Computed values

[PET-OMat-S (machine-learned potential)] MgNbIrNi (F-43m), Ru substituting for Ir, 1 in 8: substitution energy = 0.68 eV
[BEEF-vdW] Sr2Pd4Sn3As (P-4m2), Au substituting for Pd (site 3 of 3), 1 in 16 (remark: doubtful: it includes the strain energy of another functional's geometry): substitution energy = 0.44 eV
[PBEsol] TaPt9Cu2 intermetallic (P4/mmm), point defect Nb_Ta, 1-in-4 replacement: substitution energy = 0.23 eV
[PET-OMat-S (machine-learned potential)] titanium sulfide TiS (P-6m2), point defect Al_Ti, 1-in-18 replacement: substitution energy = 2.58 eV